Simulation summary

r2SCAN+U gives Ca₂MnNbO₆ [P2₁/c, No. 14] a density of 4.61 g/cm3. r2SCAN+U gives CrTaF₆ [Fm3̄m, No. 225] a density of 3.84 g/cm3. DFT-r2SCAN gives V5Ru [Cmmm] a density of 7.49 g/cm3. DFT-r2SCAN predicts that LaZrFe₁₀ [Pmmm, No. 47] has a density of 7.38 g/cm3. DFT-r2SCAN predicts that Sm₃NS₃ [Pnma, No. 62] (remark: 4f levels left out) has a density of 5.96 g/cm3. DFT-r2SCAN predicts that Mg₅Pt₄Ga [P4/mmm, No. 123] (remark: elastically unstable) has a density of 10.1 g/cm3. DFT-r2SCAN gives Yb₄Rh₇As₆ [Im3̄m, No. 229] a density of 10.7 g/cm3. DFT-r2SCAN gives NpC [R3̄m, No. 166] a density of 12.9 g/cm3. DFT-r2SCAN gives BaIn₆ [P4/nbm, No. 125] a density of 6.56 g/cm3. r2SCAN+rVV10 predicts that (H₃O)₂C₂O₂N₈ [C2/m, No. 12] has a density of 2.00 g/cm3. DFT-r2SCAN predicts that Ag₂Nb₃TeS₆ [Amm2, No. 38] has a density of 5.70 g/cm3. DFT-r2SCAN predicts that YPdCuSn₂ [I4̄m2, No. 119] has a density of 7.78 g/cm3. DFT-r2SCAN gives BaInIrO₆ [P312, No. 149] a density of 6.22 g/cm3. DFT-r2SCAN gives BiAlO₃ [P4mm, No. 99] a density of 7.98 g/cm3. In experiments on BiAlO3 (perovskite, R3c), the density is 8.201 g/cm³ (from unit-cell volume). DFT-r2SCAN predicts that Fe₂PdO [Ima2, No. 46] has a density of 7.54 g/cm3. DFT-r2SCAN gives HfZn₂Al₅ [C2/m, No. 12] (remark: elastically unstable) a density of 5.57 g/cm3. r2SCAN+rVV10 predicts that empressite (AgTe) has a density of 7.55 g/cm3. Experimentally, AgTe (Pnma) has a density of 7.5 g/cm³ (empressite, given as specific gravity). DFT-r2SCAN gives Au₈Al₂Si [Immm, No. 71] (remark: elastically unstable) a density of 14.5 g/cm3. r2SCAN+rVV10 predicts that K₅CuAs₂ [P6₃/mmc, No. 194] (remark: elastically unstable) has a density of 2.60 g/cm3. r2SCAN+U predicts that Cu₂TiV₃(PO₄)₆ [P1, No. 1] has a density of 3.45 g/cm3. r2SCAN+rVV10 predicts that PtTe₅ [Cmmm, No. 65] (remark: elastically unstable) has a density of 7.70 g/cm3. DFT-r2SCAN predicts that Fe2MnAl [I4mm] (remark: elastically unstable) has a density of 6.35 g/cm3. DFT-r2SCAN gives MgAu₆Zn₂ [P3̄m1, No. 164] (remark: elastically unstable) a density of 14.8 g/cm3. DFT-r2SCAN predicts that V₄MoSb₄ [I4/m, No. 87] has a density of 7.42 g/cm3. DFT-r2SCAN predicts that Bi₄TaO₈Cl [P4/mmm, No. 123] has a density of 9.26 g/cm3. r2SCAN+U gives CaFe3Si4O12 [C2] a density of 3.80 g/cm3. r2SCAN+rVV10 predicts that Ba2Al [C2/m] has a density of 3.56 g/cm3. DFT-r2SCAN gives Pb [Im3̄m, No. 229] (remark: elastically unstable) a density of 11.1 g/cm3. In experiments on Pb (Fm-3m), the density is 11340 kg/m³ (sheet). DFT-r2SCAN predicts that Ca₂CuTeO₆ [P2₁/c, No. 14] (remark: elastically unstable) has a density of 5.19 g/cm3. DFT-r2SCAN predicts that Ca2Pt4AgSi3 [P-4m2] (remark: elastically unstable) has a density of 9.65 g/cm3. r2SCAN+rVV10 gives Ca₂SbS [R3̄m, No. 166] (remark: elastically unstable) a density of 3.64 g/cm3. r2SCAN+rVV10 gives NiNTe [Immm, No. 71] a density of 5.30 g/cm3.